First-principles data

optB88-vdW//rev-vdW-DF2 gives CHCH(C)O(a) → CHCHO(a) + C(a) on the molybdenum (111) surface (remark: not checked against measurements) a reaction energy (each species adsorbed separately) of 0.10 eV.
rev-vdW-DF2 gives the titanium trialuminide(1 0 0) surface (I4/mmm) (axes: 3.8 × 3.8 × 8.6 Å) (remark: not checked against measurements) a surface energy of 1.9 J/m2.
HSE06 on r2SCAN+rVV10 geometries gives Hf$_{0.5}$Zr$_{0.5}$O$_{2}$:Ge (Pca2₁, Ge on 6.25% of cation sites) ((001) film at 0% biaxial strain, one quasi-random Hf15Zr15Ge2O64 cell, lowest unconstrained path found for polarization reversal in 32 formula units) (remark: not checked against measurements) a switching barrier of 15.7 meV per formula unit.
PBEsol predicts that Sc substituting for Al at the Σ11 (113)[1-10] symmetric tilt grain boundary in L12 Al3Sc (0.9 solute atoms per nm²) (remark: not checked against measurements) has a segregation energy from the same sort of site in bulk Al3Sc (negative if bound) (most stable site) of -0.52 eV.
harmonic transition-state theory on RPBE//rev-vdW-DF2 predicts that the reaction Ru(C2H5)Cp(CO)2* → Ru(cyclo[CCHCHCHCH])(C2H5)(CO)2* + H* on Ru(0001) precovered with 10.1 O per nm² (1.59 nm² cell) (remark: any barrier to entering the layer is left out; may be too fast, as any rise to the separated fragments isn't counted) has a log10 of the reaction probability per collision from the gas (300 °C, if the layer doesn't block it) of -22.4.
r2SCAN gives Rh solute atom at an Ag lattice site, coherent TB on (111), in metallic silver (Fm$\bar{3}$m) (remark: this method missed its lab check) a change in the fault energy per 1% of sites (estimated for a dilute random solution) of 1.2 mJ/m².
r2SCAN+rVV10 gives the ligand transfer O* + Hacac → O-H* + acac*, which hands acac to a top Ti atom (originally bonded to 5 O) on bare rutile TiO2(110) (1.15 nm² cell) (remark: sensitive to the slab's thickness) a length of the new O-Ti bond in the product of 1.94 Å and a length of the new H-O bond in the product of 0.97 Å.
r2SCAN ΔSCF gives the P-Ga pair ($\mathrm{P_{N}}$–$\mathrm{Ga_{i}}$) in wurtzite gallium mononitride (P6$_{3}$mc) (charge +3, atom: Ga with 3 N at 1.96 to 1.98 Å, 1 P at 2.42 Å and 6 Ga at 2.43 to 2.62 Å, part of the defect) (remark: such values missed their lab check, which had only other elements) a core-level Ga 2p binding-energy shift (relative to the perfect crystal) of 2.63 eV, an initial-state part of the Ga 2p shift (relative to the perfect crystal) of 3.04 eV and a final-state (screening) part of the Ga 2p shift (relative to the perfect crystal) of -0.41 eV.
r2SCAN gives interstitial Ru in alpha-Al2O3 (R-3c) (charge +2, atom: O with 4 Al at 1.89 to 2.07 Å and 1 Ru at 2.05 Å, 2.0 Å from the defect) a Bader charge of O (ground state) of -1.54 e and a change in the Bader charge of O (from the perfect crystal) of 0.13 e.
optB88-vdW//rev-vdW-DF2 gives an adlayer of atomic F on Si-terminated C54-TiSi2(111) (1.36 nm² cell) (remark: not checked against measurements; the surface itself rearranges; lies above a mixture of thinner and denser layers in rev-vdW-DF2) a mean formation energy per adsorbate (2.2 per nm², against F2(g)) of -3.99 eV.
transition-state theory on HSE06-D3(BJ)//r2SCAN+rVV10 gives the reaction GeH3SiH3(g) → GeH2SiH3* + H* (dissociative adsorption) at two bonded surface atoms (bare Si and bare Si) on otherwise hydrogen-terminated Si(110) surface (1.25 nm² cell) (remark: r2SCAN+rVV10 missed its lab check on barriers) a log10 of the rate constant of crossing the barrier in s⁻¹ (from the adsorbed state, 800 °C) of 10.8 and a log10 of the rate constant of crossing the barrier in s⁻¹ (from the adsorbed state, 1000 °C) of 11.1.
rev-vdW-DF2 predicts that gaseous ZnCl2 in the saturated vapor over solid ZnCl2 (framework structure, space group I-42d, 2 formula units per primitive cell) (remark: this method missed its lab check on differences between like compounds; melting and decomposition are ignored; this functional's sublimation energies depend on the pseudopotentials) has a mole fraction (at the temperature where the vapor pressure is 1 Torr) of 1.
PBE0-D3(BJ)//ωB97X-D3(BJ) predicts that the gas-phase EI fragmentation InH$_{2}$Cl + e⁻ → [InHCl]⁺ + H + 2e⁻ (remark: not checked against measurements) has a thermochemical threshold energy at 0 K of 10.20 eV.
r2SCAN-D4/SMD//B3LYP-D4 with 12 explicit outer waters predicts that the displacement of 2 H$_{2}$O from aqueous [Co(H$_{2}$O)$_{6}$]³⁺ by one C$_{2}$H$_{7}$NO to form [Co(C$_{2}$H$_{7}$NO)(H$_{2}$O)$_{4}$]³⁺ (ligand, in any protonation state: ethanolamine) (remark: the same calculation in ωB97M-V/SMD missed its lab check; the method's mean absolute error on like measurements is 1.9 log units) has a log10 of the binding constant at 25 °C of 11.7.
rev-vdW-DF2//r2SCAN+rVV10 predicts that the reaction Hf(NMe2)4 → C8H23HfN4* + H* (by C-H scission; Hf(NMe2)4 = tetrakis(dimethylamido)hafnium) at a full inhibitor layer of aniline (bound by aniline → C6H6N* + ½ H2; 4.3 per nm²), less one molecule per cell, on bare NiAl(110) (0.92 nm² cell) (remark: not checked against measurements; crowded by its periodic images) has an activation barrier (from the adsorbed state) of 1.53 eV.
PBE0-D3(BJ)//ωB97X-D3(BJ) gives the gas-phase reaction Si(CH3)3(N(CH3)2) + Si(OH)2(OSiH3)2 → Si(CH3)3(OSi(OH)(OSiH3)2) + HN(CH3)2 (second reactant: a molecular model of a geminal silanol; surface modeled: silica) (remark: not checked against measurements) an activation enthalpy at 298 K (from separated reactants, singlet path) of 20.3 kJ/mol.
r2SCAN+rVV10 predicts that the etch step XeF2(g) → F (on 1 Si) + XeF (on 1 Si) (XeF2 breaking its Xe-F bond) on clean CoSi$_{2}$(111) surface terminated by a Si-Co-Si trilayer (1.10 nm² cell) (remark: not checked against measurements) has a reaction energy (from the separated reactants to the product) of -3.13 eV.
HSE06 gives an undercoordinated Si site (one dangling bond, back bonds to Ge, O and Si) with additional hydrogen near the interface of HfO$_{2}$/SiO$_{2}$ on (001)-oriented Si$_{0.5}$Ge$_{0.5}$ pseudomorphically strained to Si (0.6 Å into the Si0.5Ge0.5 from interface 1, the upper (001) face of Si0.5Ge0.5 against SiO2) (remark: one site in one model) a net spin moment (charge state 0) of 0.00 μB.
LAK on r2SCAN geometries predicts that an O atom (neighbours Ga at 1.79 Å (which has 3 O), In at 2.08 Å (6 O), Zn at 2.30 Å (5 O); 3.08 Å from the defect) at an O vacancy (charge +1; the missing O was bonded to 2 In, 1 Ga and 1 Zn; nearest metals Ga at 1.6 Å, Zn at 2.0 Å, In at 2.1 Å, In at 2.5 Å and Zn at 3.3 Å) in amorphous InGaZnO4 (cooled at 3 K/ps) (remark: not checked against measurements; a learned potential made the glass; this form is never the stable one in HSE06) has an isotropic ¹⁷O hyperfine coupling of -13.5 MHz, a principal ¹⁷O hyperfine value (smallest in size) of 0.2 MHz, a principal ¹⁷O hyperfine value (middle in size) of -0.3 MHz and a principal ¹⁷O hyperfine value (largest in size) of -40.5 MHz.
dielectric-dependent range-separated hybrid r2SCAN gives Ga-site Si in free-standing GaS single layer a most stable charge with Fermi level in mid gap of 1 e, a highest stable charge of 1 e and a lowest stable charge of -1 e.
LAK on r2SCAN geometries gives an O vacancy holding one H (charge 0; as H on metal; the missing O was bonded to 3 Ga; nearest metals Ga at 1.9 Å, Ga at 2.0 Å, Ga at 3.0 Å, Ga at 3.0 Å and Ga at 3.0 Å) in Ga$_{2}$O$_{3}$ with an amorphous structure (remark: not checked against measurements; a learned potential made the glass; this form is never the stable one in HSE06) a standard deviation of the whole ESR pattern from In, Ga and H hyperfine splittings of 145.2 mT, a standard deviation of the whole ESR pattern from In, Ga and H hyperfine splittings (without the nucleus that adds most) of 8.0 mT and a participation ratio of the spin (as a share of a cell of about 180 atoms) of 0.024.
optB88-vdW//rev-vdW-DF2 gives Co(Me-amd)2 adsorbed on Co/Si-terminated CoSi(100) (Me-amd: N,N'-dimethylacetamidinate) (remark: the same calculation in rev-vdW-DF2 missed its lab check) an adsorption energy (negative if bound) of -4.90 eV and a formation energy (against Co(s), CH4(g), NH3(g) and H2(g)) of 5.47 eV.
ωB97M-V//ωB97X-D3(BJ) gives the gas-phase dissociative ionization e⁻ + SiF3(Me-amd) → SiF2(Me-amd) + F⁺ + 2 e⁻ (Me-amd: N,N'-dimethylacetamidinato) (remark: not checked against measurements) a thermochemical threshold energy at 0 K of 24.39 eV.
TASK on r2SCAN geometries gives Si3Ge (P-4m2) with Bi on 0.694% of the Si sites (2.5×10²⁰ cm⁻³) (ordered alloy, periodic array of neutral dopants, site beside 2 Si and 2 Ge, at the undoped r2SCAN lattice, site symmetry mm2, no spin-orbit coupling) (remark: not checked against measurements; another form is close in energy, and other methods may prefer it) a shift of the valence band edge on doping (aligned at the host's cores) of -0.011 eV, a spectral weight kept by the valence band edge of 99 %, a share of the valence band edge on Bi of 0.8 %, a shift of the conduction band edge on doping (aligned at the host's cores) of -0.028 eV, a spectral weight kept by the conduction band edge of 99 % and a share of the conduction band edge on Bi of 0.7 %.